Calculated properties

At the PET-OMAD-S (machine-learned potential) level, Zr3TiN4 (Pm-3m) shows a ΔEf of -1.92 eV atom⁻¹.